Computed values

| compound | space group | theory | remark | formation energy [eV per atom] |
|---|---|---|---|---|
| orthorhombic Cu2FeInF7 | Imma, orthorhombic | PBE+U | - | -2.1 |
| Zr2PbSiO8 | I-4 | PBE | - | -2.5 |
| orthorhombic EuAu5Si3 | Cmcm, orthorhombic | PBE+U | - | -0.3 |
| trigonal HgMg2STe2 | P3m1, trigonal | PBEsol | - | -0.7 |
| hexagonal ZrSiC2 | P63mc, hexagonal | SevenNet-l3i5 (machine-learned potential) | - | 0.1 |
| orthorhombic Mn4GaAlB4 | Cmmm, orthorhombic | WC | doubtful: it includes the strain energy of another functional's geometry | -0.4 |
| orthorhombic Ba2CdGeO5 | Pmm2, orthorhombic | MACE-MPA-0 (machine-learned potential) | - | -2.0 |
| In2GaAl2As5 | R3m | PBEsol | - | -0.3 |
| tetragonal GaInAl2N4 | P4/mmm, tetragonal | PET-MAD-S 1.6 (machine-learned potential) | - | -0.6 |
| trigonal Rb2AuMnCl6 | P-3m1, trigonal | MACE-MPA-0 (machine-learned potential) | - | -1.3 |
| monoclinic PbCd3Se2Te2 | Pm, monoclinic | WC | doubtful: it includes the strain energy of another functional's geometry | -0.4 |
| Fe5Pd4Pt | P4/mmm | PET-OMat-S (machine-learned potential) | - | -0.1 |